Simulation summary

| compound | system | theory | remark | result |
|---|---|---|---|---|
| amorphous InGaZnO4 with 6.9 OH per nm² | band of the O-H stretch of OH bonded to Ga and In (one mode per cell) at the reacting site after the step O-H* + AlMe3 → O-AlMe2* + CH4, 1.2 nm² cell | PBEsol | not checked against measurements; one small patch, and a learned potential made the glass; the product may have lower forms; rough, from few k-points | infrared intensity per cell, sum of the two in-plane polarizations 23 km/mol |
| adsorbate-free Mo(110) | band of the skeletal bend at B bonded to two F and Mo (the higher in wavenumber of 2 such; one mode per cell) at the reacting site before the step F* + BF2* → BF3 (earlier: BF3 dissociates at its bond to F), computational cell 1.1 nm² in area | r2SCAN+rVV10 | not checked against measurements | surface-normal component of the infrared intensity per cell 9.0 km/mol |